Task: estimate the r2SCAN+rVV10 result for the reaction N-Ta(NMe2)4* + N2H4 → N-Ta(NMe2)3(NHNH2)* + HNMe2 (co-reactant's ligand exchange; following N-H* + Ta(NMe2)5 → N-Ta(NMe2)4* + HNMe2; the grafted Ta is bonded to one NH of the surface) on β-Si3N4(0001) with 6.0 NH2 and 6.0 NH per nm² (1.50 nm² cell).
Answer: zero-point correction to the activation barrier (from the adsorbed state) -0.12 eV, zero-point correction to the transition-state energy (relative to the separated reactants) -0.11 eV, zero-point correction to the adsorption energy before reaction 0.01 eV and zero-point correction to the reaction energy (from the separated reactants to the separated products) 0.02 eV

Task: estimate the r2SCAN+rVV10 result for the etch step (*Si)SiCl3 → *SiCl + SiCl2(g) (SiCl2 leaving; once the site has reacted with 2 HCl) on dimerized Si0.5Ge0.5(100)-(2×1) with all dimer atoms singly capped by chlorine (at the Si that starts bonded to Cl at 2.04, Cl at 2.04, Cl at 2.04 and Si at 2.38 Å, whose 2.04 Å bond breaks, whose 2.38 Å bond breaks, 1.22 nm² cell) (remark: includes the strain of a crowded layer; one random arrangement of the alloy).
Answer: zero-point correction to the activation barrier -0.04 eV